Simulation summary

## the third transition state in the aqueous cleavage of the Si-O bond of Si(CH3)2-O in the ring Si(CH3)2O(SiH2O) (a cluster model of a low-k organosilicate) by HF with H3O⁺, 3 further explicit waters, etchant at 1 mol/L, its parts already together, associative path; at this point: Si-O breaks
B3LYP-D4/C-PCM results
distance between the central Si and the leaving O: 2.046 angstrom
modulus of the imaginary frequency ω_i: 156 cm^-1

## clean (111) surface of rhodium, band of the symmetric Rh-Si stretch of SiH bonded to three Rh (one mode per cell) at the reacting site after the step SiH2Cl* → SiH2* + Cl* (earlier: SiH2Cl2 dissociates at its bond to Cl), computational cell 1.0 nm² in area
PBEsol results
remark: the product may have lower forms
mean internuclear distance r of the bonds taking part in the stretch: 2.289 angstrom

## reaction in water of the HF₂⁻ anion with the silicon nitride model compound Si(NH₂)₂(OH)-NHSiH₃ to break the Si–N bond, 1 M etchant, 2 more waters treated explicitly, associative channel
ωB97M-V/SMD//B3LYP-D4 results
remark: this method missed its lab check
free energy of adduct intermediate IM3 with respect to the isolated reactants at 25 °C: 30.5 kJ mol⁻¹
Gibbs free energy of TS4 (Si–N cleavage and H transfer) relative to the separated reactants at 25 °C: 40.6 kJ mol⁻¹
product-complex free energy at 25 °C, referenced to the free reactants: -43.3 kJ mol⁻¹

## amorphous multicomponent oxide with In, Ga and Zn cations in a mole ratio of 1:4:1, Ga atom (bonded to 5 O; 3.47 Å from the defect) at interstitial H (charge -1; as a hydroxyl; nearest metals Zn at 2.3 Å, Ga at 2.3 Å, In at 2.5 Å, Ga at 2.8 Å and Ga at 3.0 Å)
HSE06 on r2SCAN geometries results
remark: such values missed their lab check; a learned potential made the glass; metals trap two of the electrons, and in HSE06 such forms are almost never as stable as charge +1
⁷¹Ga NMR quadrupolar coupling parameter C_Q: 9.7 MHz

## a single Pd adatom on monolayer 1T-PtSe2
HSE06//r2SCAN+rVV10 results
remark: the same calculation in r2SCAN+rVV10 missed its lab check on barriers
E_a for hopping along the fast-diffusion direction: 0.141 eV

## baddeleyite-type HfO₂, Ca-Cu pair (Ca_Hf–Cuᵢ), charge 0, spin 1/2, about C1 symmetry, nucleus: Ca with 7 O at 2.19 to 2.40 Å and 1 Cu at 2.52 Å, part of the defect, 2.52 Å from the atom with the most spin
r2SCAN on HSE06 geometries results
remark: the isotropic part lacks core polarization
a_iso for calcium-43: 1.62 MHz
anisotropic ⁴³Ca hyperfine constant b (A∥ = a + 2b): -0.08 MHz

## beta-Ga₂O₃, Ag substitutional on Ga, charge +1, spin 1/2, on the Ga site with 6 O at a mean 2.00 Å, about C1 symmetry, nucleus: Ga with 6 O at 1.93 to 2.04 Å, 4.97 Å from the atom with the most spin
HSE06 results
remark: the isotropic part lacks core polarization
⁶⁹Ga A-tensor eigenvalue of least magnitude: -20.3 MHz
intermediate-magnitude principal value of the ⁶⁹Ga hyperfine tensor: -22.0 MHz
⁶⁹Ga A-tensor eigenvalue of largest magnitude: -22.2 MHz

## amorphous-phase SiO₂, θ(F) = 4.1 nm⁻², ligand transfer F* + SiCl(CH3)3 → Cl* + SiF(CH3)3, which hands Cl to a top Si atom (originally bonded to 3 O and 1 F), periodic surface cell, 1.45 nm² in area
ωB97M-V//r2SCAN+rVV10 with a CCSD(T) cluster correction results
remark: not checked against measurements; one patch of a glass that a learned potential made; the surface is metastable, as it has a lower form
reactant adsorption energy before reaction (negative means binding): -0.43 eV
energy of reaction between the separated reactants and the separated products: 0.20 eV
reaction energy from the separated reactants to the adsorbed products, before desorption: -0.04 eV
energy to desorb the gaseous product: 0.24 eV

## InAs [F4̄3m], under uniaxial strain perpendicular to (110), in-plane lattice parameters fixed
r2SCAN results
volume strain ε_V in tension at ε = 18%: 18.0 %
volume strain ε_V in tension at ε = 21%: 21.0 %
volume strain ε_V in tension at ε = 24%: 24.0 %
volume strain ε_V in tension at ε = 27%: 27.0 %
volume strain ε_V in tension at ε = 30%: 30.0 %

## monolayer GaSe-type AlSe on a polar monolayer of α-In2Se3-type Ga2Se3, 1×1 on 1×1 cells, the polar layer strained to fit, as the polar layer's dipole switches from away from GaSe-type AlSe to toward it
rev-vdW-DF2 results
remark: not checked against measurements
electrostatic potential step change, top minus bottom vacuum: 2.158 V
change in the mean electrostatic potential at GaSe-type AlSe's atoms relative to the polar layer's: 1.037 V

## SiO₂/GaN(11̄00) interface with a nearby nitrogen vacancy, d = 6.2 Å from interface 1 into GaN, NN: 4 Ga
HSE06 results
remark: one site in one model; this method missed its lab check
vertical trap level above E_V of GaN, charge state 0 → -1: 3.77 eV
Franck-Condon relaxation energy in charge state -1 after the vertical transition from 0: 0.69 eV
vertical trap level above E_V of GaN, charge state -1 → 0: 2.32 eV
Franck-Condon relaxation energy in charge state 0 after the vertical transition from -1: 0.75 eV
offset ΔQ of the potential energy minima in the configuration coordinate diagram, 0/-1: 3.2 amu^½ Å

## polar Pca2₁ phase of ZrO₂ with 9.38 cat.% La and 9.38 cat.% V, unstressed, disorder represented by a single Zr₂₆La₃V₃O₆₄ quasirandom cell
LDA results
remark: not checked against measurements; the polar phase is strongly distorted
theoretical E_gap (counting any defect levels): 1.9 eV